Computed values

formula & space group & system & method & density of electronic states g(E) within roughly 0.4 eV on either side of the Fermi level [states/eV per atom] \\
\hline
PtCaGe & Imm2, No. 44 & Zn on the Pt site (Zn_Pt), 1 out of 8 & HISS & 0.224 \\
SnPt4Se10 & P-3m1 & S substituting for Se (site 5 of 5), 10% S & r²SCAN+D3(BJ) & 0.154 \\